| Compound | Symmetry | Method | Result |
|---|---|---|---|
| C10H10CaO8S2 | P-1 | r²SCAN+rVV10 | E_hull 166 meV atom⁻¹; atomization energy per atom 5.00 eV atom⁻¹; crystal density 1.80 g/cm3 |
| CaTiAs₂ | No. 166 | r²SCAN | mean Ca Bader volume 13.5 Å^3; mean Ti Bader volume 10.7 Å^3; mean As Bader volume 30.2 Å^3 |